{"compound": "MnBi2S4", "space_group": "C2/m, no. 12", "system": "S_{Mn}^{0} (site 1 of 2), calculated in a cell of 28 atoms", "method": "LDA", "remark": "not the ground state", "calculated ε(lowest unoccupied) − ε(highest occupied) [eV]": 0.000}
{"compound": "HPb2PF10", "space_group": "P-1, no. 2", "system": "O_{F} (site 3 of 5), 5% O doping", "method": "DD-RSH-CAM", "calculated ε(lowest unoccupied) − ε(highest occupied) [eV]": 6.583, "cell spin magnetic moment [Bohr magnetons]": 1, "largest on-site spin moment [Bohr magnetons]": 0.806}
{"compound": "SiC", "space_group": "P3m1, no. 156", "system": "Co_{Si} (site 4 of 5), 1 in every 20 substituted", "method": "r²SCAN+rVV10", "calculated ε(lowest unoccupied) − ε(highest occupied) [eV]": 0.000}
{"compound": "Hg6SSe2Te3", "space_group": "P1, no. 1", "system": "Se_{Te}^{0} (site 1 of 3), calculated in a cell of 36 atoms", "method": "LDA", "calculated ε(lowest unoccupied) − ε(highest occupied) [eV]": 0.000}
{"compound": "kaliochalcite (KH3Cu2S2O10)", "system": "v_{O}^{0} (site 4 of 4), calculated in a cell of 36 atoms", "method": "HSE06", "calculated ε(lowest unoccupied) − ε(highest occupied) [eV]": 2.575, "cell spin magnetic moment [Bohr magnetons]": 4, "largest on-site spin moment [Bohr magnetons]": 0.808}
{"compound": "Ca2AgZn2P3", "space_group": "P63/mmc", "method": "BEEF-vdW", "calculated ε(lowest unoccupied) − ε(highest occupied) [eV]": 0.000}
{"compound": "ordered Mg0.125Zn0.875O", "space_group": "I-42m, no. 121", "system": "P_{O} (next to 4 Zn), 1 in every 16 substituted", "method": "HSE06", "calculated ε(lowest unoccupied) − ε(highest occupied) [eV]": 0.000}
{"compound": "ordered Hf0.6Zr0.4Se2", "system": "v_{Se}^{0} (site 3 of 5) in a sheet, calculated in a cell of 30 atoms", "method": "HSEsol", "calculated ε(lowest unoccupied) − ε(highest occupied) [eV]": 0.000}